{"formula": "CsRbSn2O3", "sg": "R-3m", "case": "neutral missing tin atom (VSn), 28-atom host supercell", "xc": "r2SCAN+D3(BJ)", "remark": "doubtful: the moment doesn't fit the electron count, so bands are partly filled on this k-mesh", "net spin moment of the cell [μB]": 1.482, "largest spin moment on one atom [μB]": 0.117}
{"formula": "vanadyl molybdate (VMoO5)", "sg": "P4/n", "case": "vanadium-site iron (Fe_V), 1-in-4 replacement", "xc": "optB88-vdW", "remark": "doubtful: the moment doesn't fit the electron count, so bands are partly filled on this k-mesh", "net spin moment of the cell [μB]": 6.838, "largest spin moment on one atom [μB]": 3.786}
{"formula": "VTaO4", "sg": "P2/c", "case": "neutral antisite vanadium on the tantalum sublattice, 24-atom host supercell", "xc": "optB88-vdW", "net spin moment of the cell [μB]": 8, "largest spin moment on one atom [μB]": 1.681}
{"formula": "Ca2Ru3O8", "sg": "P1", "case": "ruthenium-site antimony (SbRu) (site 2 of 3), 1-in-6 replacement", "xc": "r²SCAN", "net spin moment of the cell [μB]": 5, "largest spin moment on one atom [μB]": 1.243}